Task: estimate the r²SCAN result for an O atom (bonded to 2 In, 1 Ga and 1 Zn; 3.16 Å from the defect) at interstitial H (charge -1; as H on metal; nearest metals Zn at 1.7 Å, In at 2.1 Å, Zn at 2.9 Å, Ga at 3.0 Å and In at 3.2 Å) in a-InGaZnO₄ (remark: such values missed their lab check; a learned potential made the glass; usually not the lowest form at this charge; includes a lasting rearrangement of the glass).
Answer: ¹⁷O quadrupole coupling constant (C_Q) 3.52 MHz and quadrupole asymmetry parameter η 0.66

Task: estimate the RPBE//r2SCAN+rVV10 result for the etch step (*O)3SiF + COF2(g) → (*O)2SiF2 + *OCOF (COF2 breaking the Si-O back bond) on single-silanol-terminated (101) surface of α-cristobalite SiO₂ with a hydroxyl density of 4.9 nm⁻² (1.63 nm² slab model) (remark: not checked against measurements).
Answer: adsorption energy E_ads before reaction (negative = exothermic) -0.03 eV, energy of the product state with respect to the non-interacting reactants 0.93 eV and reaction energy ΔE at the best site identified (product minus isolated reactants) 0.77 eV